First-principles data

V_As near the interface of coherently strained In<sub>0.5</sub>Ga<sub>0.5</sub>P on GaAs(001), 7.7 Å inside the GaAs layer from interface no. 1, 4-fold Ga coordination by DFT-r2SCAN (remark: one site in one model; the same calculation in HSE06 missed its lab check) → transition level above valence band of GaAs (+1/-1) 0.45 eV
interstitial H near the interface of HfO2 on GaAs(110), 1.7 Å into the amorphous HfO2 from interface 2, the lower (110) face of GaAs against HfO2, bonded to 1 O at charge +1, bonded to 1 Ga + 1 Hf at charge -1 by HISS (remark: one site in one model; a metastable level in HSE06; the H stays a proton, with its electrons on the stack's own atoms; its depth differs with its charge; the same calculation in HSE06 missed its lab check) → transition level above valence band of GaAs (0/-1) 0.42 eV
O vacancy in the interfacial region between Al<sub>2</sub>O<sub>3</sub> and the Ga-terminated GaAs(001) substrate, 5.9 Å into the amorphous Al2O3 from interface 2, the lower cation-terminated (001) face of GaAs against Al2O3, at a site bonded to 3 Al by TASK (remark: one site in one model; a metastable level in HSE06; the same calculation in HSE06 missed its lab check) → transition level above valence band of GaAs (+1/0) 0.57 eV